HfZr7N4 (P3m1) by DFT-r2SCAN => polycrystalline shear wave velocity 2.765 km/s, elastic Debye temperature θ_D 364.5 K
Cd2SnPbP3Sb (P1) by PET-MAD-S 1.6 (machine-learned potential) => polycrystalline shear wave velocity 1.994 km/s, elastic Debye temperature θ_D 217.9 K
Cd4SeTeS2 (Amm2) by DFT-PBEsol => polycrystalline shear wave velocity 1.695 km/s, elastic Debye temperature θ_D 187.6 K
PbCd3Se2S2 (Cm) by PET-MAD-S 1.6 (machine-learned potential) => polycrystalline shear wave velocity 1.464 km/s, elastic Debye temperature θ_D 161.4 K
TaV2Ir3Rh3Co3 (P-1) by DFT-r2SCAN => polycrystalline shear wave velocity 3.518 km/s, elastic Debye temperature θ_D 494.1 K
La3YBi3Sb (Amm2) by PET-OMat-S (machine-learned potential) => polycrystalline shear wave velocity 1.793 km/s, elastic Debye temperature θ_D 181.7 K
Mg2Zn3SSe4 (Imm2) by DFT-PBEsol => polycrystalline shear wave velocity 2.288 km/s, elastic Debye temperature θ_D 268.4 K
YTaN2O (Pmc21) by HSE12+SOC => polycrystalline shear wave velocity 3.070 km/s, elastic Debye temperature θ_D 436.5 K
Cu4Al4S4TeSe3 (Pm) by PET-MAD-S 1.6 (machine-learned potential) => polycrystalline shear wave velocity 2.540 km/s, elastic Debye temperature θ_D 309.1 K
Co2PdSe4 (C2/m) by PET-OMat-S (machine-learned potential) => polycrystalline shear wave velocity 2.018 km/s, elastic Debye temperature θ_D 257.1 K
Hf2ZrSnO8 (P-42m) by MACE-MPA-0 (machine-learned potential) => polycrystalline shear wave velocity 2.227 km/s, elastic Debye temperature θ_D 333.7 K
Y3MnAl3Ge2 (P-62m) by DFT-PBEsol (remark: not the ground state) => polycrystalline shear wave velocity 3.640 km/s, elastic Debye temperature θ_D 447.9 K
Sc3CuZnCd2Si2 (Amm2) by SevenNet-l3i5 (machine-learned potential) => polycrystalline shear wave velocity 2.416 km/s, elastic Debye temperature θ_D 306.9 K
Mg2Cd8S6Te3Se (Pm) by PET-OMAD-S (machine-learned potential) => polycrystalline shear wave velocity 1.776 km/s, elastic Debye temperature θ_D 197.4 K
ZnHg4Se2Te3 (Cm) by Stillinger-Weber (force field) => polycrystalline shear wave velocity 1.494 km/s, elastic Debye temperature θ_D 160.5 K
Cd8Te3Se4S (Cm) by Stillinger-Weber (force field) => polycrystalline shear wave velocity 2.158 km/s, elastic Debye temperature θ_D 231.3 K
CsRb3Ir2Cl2Br10 (Pmm2) by PET-OMat-S (machine-learned potential) => polycrystalline shear wave velocity 1.005 km/s, elastic Debye temperature θ_D 103.2 K
ordered RuAl1.5Ga0.5 (C2) by PET-OMat-S+D3(BJ) (machine-learned potential) => polycrystalline shear wave velocity 3.666 km/s, elastic Debye temperature θ_D 507.8 K
Co3Cu4Ni (Pm) by EAM (force field) => polycrystalline shear wave velocity 2.695 km/s, elastic Debye temperature θ_D 398.1 K
Pd3Ni3Ag2AuIn6 (R3) by PET-OMat-S (machine-learned potential) => polycrystalline shear wave velocity 1.729 km/s, elastic Debye temperature θ_D 218.6 K
Ta3V3FeIr (R3) by PET-OMat-S (machine-learned potential) => polycrystalline shear wave velocity 2.664 km/s, elastic Debye temperature θ_D 359.5 K
Cd3Zn2Te3Se2 (Cm) by PET-MAD-S 1.6 (machine-learned potential) => polycrystalline shear wave velocity 1.753 km/s, elastic Debye temperature θ_D 188.8 K
TiNb2SiGe5 (C2) by PET-OMat-S (machine-learned potential) => polycrystalline shear wave velocity 3.557 km/s, elastic Debye temperature θ_D 464.5 K
Ti2Co3Ir2Pt (C2/m) by DFT-r2SCAN => polycrystalline shear wave velocity 3.418 km/s, elastic Debye temperature θ_D 480.4 K